DFT results

Cu in Fm-3m, free-standing 3.1 nm thick (111) film, 15 atomic layers, with 9 N atoms/nm² adsorbed in an ordered layer on the top face, 300 K, current along [10-1], by projection on atomic spheres by r²SCAN (remark: the adsorbed layer is unstable against desorbing as molecules) -> share of the ballistic conductance (on the adsorbed N) 4.2 %, share of the ballistic conductance (layer 1 from the top) 6.9 %, share of the ballistic conductance (layer 2 from the top) 5.3 %, share of the ballistic conductance (layer 3 from the top) 6.4 %, share of the ballistic conductance (layer 4 from the top) 6.4 %, share of the ballistic conductance (layer 5 from the top) 6.4 %
gaseous AlCl3(OH2), name: aquatrichloroaluminium by ωB97X-D3(BJ) -> Hirshfeld charge on the Al atom 0.41 e, least positive Hirshfeld charge on one Cl atom -0.24 e, most positive Hirshfeld charge on one Cl atom -0.23 e, Hirshfeld charge on the aqua ligand 0.30 e
dried amorphous SiO2, with strained, exposed Si and 1.4 free OH per nm², reaction Ru(tmm)(CO)3 → Ru(tmm)(CO)2* + CO (Ru(tmm)(CO)3 = tricarbonyl(trimethylenemethane)ruthenium) at a full inhibitor layer of aniline (bound by aniline → C6H6N* + H*; 1.4 per nm²), less one molecule per cell,, 1.45 nm² cell by rev-vdW-DF2//r2SCAN+rVV10 (remark: not checked against measurements; one patch of a glass that a learned potential made; the slab has a lower form) -> reaction energy (from the separated reactants to the adsorbed products) 0.55 eV, reaction energy (from the separated reactants to the separated products) 0.70 eV
gas-phase electron-impact dissociative ionization Si(SiCl3) + e⁻ → Si⁺ + SiCl3 + 2e⁻ by ωB97M-V//ωB97X-D3(BJ) (remark: not checked against measurements) -> thermochemical threshold energy at 0 K 10.70 eV
wurtzite AlN in P63mc, C on N's site, net spin 2 μB at charge +1 and 1 μB at charge 0 by HSE06 (remark: such energies were too low in their lab check) -> vertical emission energy if radiative (electron capture at charge +1) 4.07 eV, vertical photoionization energy (electron release from charge 0) 5.59 eV, vertical photoionization energy (hole release from charge +1) 1.53 eV
a-InGaZnO4 model prepared by cooling at 270 K/ps, O atom (bonded to 2 In, 1 Ga and 1 Zn; 3.39 Å from the defect) at an O vacancy holding one H (charge -1; as H on metal; the missing O was bonded to 2 In and 2 Zn; nearest metals Zn at 1.7 Å, Zn at 1.9 Å, In at 2.7 Å, In at 2.7 Å and Ga at 3.2 Å) by HSE06 on r2SCAN geometries (remark: such values missed their lab check; a learned potential made the glass; metals trap two of the electrons, and in HSE06 such forms are almost never as stable as charge +1; includes a lasting rearrangement of the glass) -> quadrupole coupling C_Q of ¹⁷O -2.20 MHz
amorphous multicomponent oxide with In, Ga and Zn cations in a mole ratio of 3:1:2, O atom (neighbours Ga at 1.94 Å (which has 6 O), Zn at 1.99 Å (5 O), In at 2.05 Å (3 O), Zn at 2.33 Å (5 O); 3.69 Å from the defect) at an O vacancy (charge +1; the missing O was bonded to 1 In, 2 Ga and 1 Zn; nearest metals In at 1.8 Å, Ga at 2.1 Å, Zn at 2.1 Å, Ga at 2.2 Å and In at 3.8 Å) by r²SCAN (remark: not checked against measurements; a learned potential made the glass; it may ionize in a larger cell; this form is never the stable one in HSE06) -> isotropic ¹⁷O hyperfine coupling -27.0 MHz, principal ¹⁷O hyperfine value (smallest in size) -20.2 MHz, principal ¹⁷O hyperfine value (middle in size) -20.3 MHz, principal ¹⁷O hyperfine value (largest in size) -40.4 MHz
Nb (niobium) in Im-3m, Pt–vacancy pair (VNb–PtNb), at the energy minimum of the migration path by r²SCAN (remark: the same calculation in PBEsol missed its lab check) -> relaxation volume -11.8 Å³
the aqueous cleavage of the B-O bond of [B(OH)2F-OSiH3]⁻ (a cluster model of borosilicate glass) by H3PO4, 3 further explicit waters, etchant at 1 mol/L, dissociative path by PBE0-D3(BJ)/SMD//B3LYP-D4 (remark: this method missed its lab check) -> Gibbs energy barrier at 25 °C (largest rise from the reactants or any minimum reached first) 36.5 kJ/mol, log10 of the Eyring rate per bond in s⁻¹ (25 °C, 1 mol/L of etchant) 6.4
N in place of one Ta atom 0.6 Å below the N-terminated ε-TaN(10-11) surface, N relaxes off the site by rev-vdW-DF2 (remark: this method missed its lab check on pure metals; metastable, as the impurity lies over 1 eV lower away from the site; reference state: metastable, as a structure with a displaced host atom lies over 1 eV lower) -> segregation energy (from the like site 3.7 Å deep, negative if this site is favored) -3.83 eV
YAuAl in Pnma, after r2SCAN structural relaxation, unit cell with b < a < c by r²SCAN -> mean Fermi velocity 4.87 ×10⁵ m/s
monoclinic hafnium oxide, interstitial Ti atom (Ti_i), energetically preferred configuration in each charge state by HSE06 (remark: not checked against measurements) -> relaxation volume (charge +4, Fermi level at the valence band top) 13.4 Å³, relaxation volume (charge +4, Fermi level at the conduction band bottom) 13.7 Å³, slope of the formation energy with tensile biaxial strain in the (001) plane (charge +4, Fermi level at the valence band top) -169 meV/%, slope of the formation energy with tensile strain under uniaxial stress along [100] (charge +4, Fermi level at the valence band top) 7 meV/%
gas-phase reaction SbMe2Ph → SbMe2 + Ph by PBE0-D3(BJ) (remark: not checked against measurements) -> bond dissociation enthalpy at 298 K 282.8 kJ/mol, reaction entropy at 298 K and 1 bar 178 J/(mol K)
gaseous bis(1-dimethylamino-2-methyl-2-propoxo)germanium (Ge(dmamp)2), C atom (bonded to O and 3 C; C-O 1.41 Å, C-C 1.53 to 1.56 Å), molecule in isolation by RPBE ΔSCF on r2SCAN+rVV10 geometries -> core-level C 1s binding energy (from the vacuum level, calibrated to one measured line) 291.17 eV, core-level C 1s binding-energy shift (relative to C bonded to 4 H in gaseous CH4) 0.33 eV
[In(C3H4N2)2(H2O)4]³⁺(aq), octahedral, singlet, ligand bound by 2 ring N, protonated at ring N ×2; ligand, in any protonation state: pyrazole by B3LYP-D4/C-PCM with no outer waters -> shortest bond length from In to the ligand's ring N 2.183 Å, longest bond length from In to the ligand's ring N 2.189 Å, shortest bond length from In to water 2.216 Å, longest bond length from In to water 2.244 Å
amorphous In-Ga-Zn oxide (In:Ga:Zn = 1:3:6), In atom (with a share of the trapped electrons; neighbours O at 2.09, 2.20, 2.20 and 2.26 Å; nearest metal Zn at 2.61 Å; 4.48 Å from the defect) at interstitial H (charge -1; as a hydroxyl; nearest metals Zn at 2.4 Å, Zn at 2.4 Å, Zn at 2.6 Å, Ga at 2.7 Å and Ga at 2.8 Å) by HSE06 on r2SCAN geometries (remark: such values missed their lab check, which had only other elements; a learned potential made the glass; metals trap two of the electrons, and in HSE06 such forms are almost never as stable as charge +1; includes a lasting rearrangement of the glass) -> quadrupole coupling C_Q of ¹¹⁵In -255 MHz, field-gradient asymmetry η 0.72
InAl7N8 in Cm, substitutional Gd impurity at the Al site (GdAl), ordered alloy, Wyckoff position 2a, coordinated by 4 N at an average distance of 1.91 Å by r²SCAN -> Bader charge of the Gd atom (defect charge 0) 1.87 e
loss of one H atom from adsorbed SiH2Cl2 to the Mo(110) surface, leaving SiHCl2* and H* by r2SCAN+rVV10//rev-vdW-DF2 (remark: not checked against measurements) -> reaction energy (each species adsorbed separately) -0.26 eV
MgO (magnesium oxide) in Fm-3m, substitutional N impurity at the O site (NO), energetically preferred configuration in each charge state by HSE06 (remark: not checked against measurements) -> relaxation volume (charge 0) 3.1 Å³
loss of Cl⁻ from RuCl(CO)3 on gas-phase electron attachment to leave neutral Ru(CO)3 by ωB97M-V//ωB97X-D3(BJ) (remark: not checked against measurements) -> thermochemical threshold energy at 0 K 0.08 eV
bare (110) face of tungsten, reaction ZrCl4 → ZrCl3* + Cl* at a full inhibitor layer of aniline (bound by aniline → C6H6N* + ½ H2; 2.0 per nm²), less one molecule per cell,, surface cell area 1.48 nm², p = 10 Pa by transition-state theory on rev-vdW-DF2//r2SCAN+rVV10 (remark: not checked against measurements; the product can fall back, so it assumes a further step that takes 1 s; with estimated vibrations) -> log10 of the net rate per site in s⁻¹, ignoring competing reactions (150 °C) -2.9, log10 of the net rate per site in s⁻¹, ignoring competing reactions (250 °C) -2.3, log10 of the net rate per site in s⁻¹, ignoring competing reactions (350 °C) -2.0
alpha-alumina in R-3c, substitutional C impurity at the O site (CO), charge 0, spin 1, about C2 symmetry, nucleus: O with 4 Al at 1.85 to 1.98 Å, 2.8 Å from the atom with the most spin, mean of 2 alike by HSE06 -> isotropic ¹⁷O hyperfine coupling a -7.07 MHz, axial ¹⁷O hyperfine coupling b (A∥ = a + 2b) -2.93 MHz, quadrupole coupling eQVzz/h of ¹⁷O 2.38 MHz, field-gradient asymmetry η 0.40, net spin on the atom (in its Voronoi cell) 0.033 electrons, net s spin on the atom (in its PAW sphere) 0.002 electrons
one rhodium atom on free-standing monolayer 1H-TaS2 with oxygen in place of one sulfur of the upper face by RPBE on rev-vdW-DF2 geometries (remark: not checked against measurements) -> barrier to pass through the sheet from its deepest site 3.37 eV
a single Ni adatom on Ir(111) by r2SCAN+rVV10 (remark: functionals disagree on its spin) -> distance to the nearest Ir atom (at the easiest hop's saddle) 2.36 Å, height above the clean surface's outermost atom (at the easiest hop's saddle) 1.90 Å, Bader charge (at the easiest hop's saddle) 0.36 e, magnitude of its Hirshfeld spin moment (at the easiest hop's saddle) 0.99 μB